Task: estimate the one-shot HSE06 on r2SCAN+rVV10 orbitals and geometries result for an m-ZrO2 (111) slab in vacuum (P21/c, 6 cation layers) (bare slab, 2 La_Zr + 1 V_O per 49 Å² cell, La in the topmost cation layer) (remark: the same calculation in r2SCAN+rVV10 missed its lab check).
Answer: segregation energy from the film's middle (negative if favorable) -1.534 eV per La